According to HSE06@PBE, ordered In0.125Ga0.875Se in P3m1, #156 has a computed energy band gap of 1.3 eV.

At the GW (G₀W₀@PBEsol) level, Sn2Ge2SSe3 in Pm, #6 shows a computed direct band gap of 1.098 eV.

According to PET-MAD-S 1.6 (machine-learned potential), TaO2F in P42/mmc has a volume of 15 Å³/atom.

According to LAK, a nanosheet of BiSbI6 has an ionisation energy of 6.3 eV.

At the DFT (LDA) level, KSrHfBiO6 in F-43m, #216 (remark: doubtful) shows a reciprocal of the direction-averaged inverse hole effective mass of 1.345 m0.

Measurements on CdSe (P63mc) find a density of 5.74 g/cm³ (300 K). According to PBE+D3(BJ), rocksalt CdSe (initial structure: Pnma) has a mass density of 7.036 g/cc, a ⟨dNN⟩ of 2.827 angstrom, a unit-cell parameter a of 5.653 angstrom and a minimum Cd–neighbor distance d_min of 2.827 angstrom.

According to PET-OMat-S (machine-learned potential), theta-Ga2Cu (cell parameters taken from Al2Cu) has a B0 of 84 GPa.

At the MACE-MPA-0 (machine-learned potential) level, Ta3Nb2VN6 in P3 shows a volume of 11 Å³/atom.

At the PET-OMat-S (machine-learned potential) level, Mg2Be2TeSe3 in R3m shows an arithmetic mean of the Voigt and Reuss shear moduli of 22.37 GPa, a Hill-averaged Young's modulus of 58.24 GPa, an elastic stiffness coefficient c11 of 76.37 GPa, an elastic stiffness coefficient c12 of 29.86 GPa, an elastic stiffness coefficient c13 of 29.92 GPa and an elastic stiffness coefficient c33 of 115.2 GPa.

According to PET-OMat-S (machine-learned potential), ordered Ga1.5Al0.5O3 in R3, #146 ((0001)-plane biaxial strain: -1%) has a volume of 10 Å³/atom.

According to DFT-PBEsol, KLuSn2O6 in P4/mmm, #123 has an arithmetic mean of the Voigt and Reuss shear moduli of 88.18 GPa, a Hill-averaged Young's modulus of 223.6 GPa, an elastic stiffness coefficient c11 of 303.9 GPa, an elastic stiffness coefficient c12 of 81.90 GPa and an elastic stiffness coefficient c13 of 86.02 GPa.

At the optB88-vdW level, HfSnS4 in P-3m1, #164 (-0.8% strain applied along the [11-20] axis) shows a reciprocal of the direction-averaged inverse hole effective mass of 0.903 m0.